compound	symmetry	case	functional	remark	result
TaMo3S4Se4	No. 156	-	rev-vdW-DF2	-	density of states within about 0.4 eV of the Fermi level 0.212 states/eV per atom
SnBi	No. 221	-	DFT-r2SCAN	doubtful	density of states within about 0.2 eV of the Fermi level 0.564 states/eV per atom
Ba2TiSnO6	No. 225	-	rigid-ion Morse (force field)	-	longitudinal speed of sound in a polycrystal 6.443 km/s; transverse speed of sound in a polycrystal 3.643 km/s; elastic Debye temperature 507.9 K
ordered Mg0.25Zn0.75O	No. 115	ε_[110] = +1.5%, uniaxial	PBE0+D3(BJ)	doubtful: it includes the strain energy of another functional's geometry	energy relative to the unstrained cell 1.006 meV/atom
WSiC2	No. 156	P3m1 ordering, 38% unlike pairs	PET-OMat-S (machine-learned potential)	-	formation energy 0.25 eV/atom
Ta6Mo	No. 12	-	EAM (force field)	-	volume 17.6 Å³/atom
TaTi3Si4	No. 47	ε_biax = +0.8% in the (001) plane	PET-OMAD-S (machine-learned potential)	-	volume 14.7 Å³/atom
ZrSi4C5	I-4	-	GFN1-xTB (tight binding)	-	calculated band gap 1.54 eV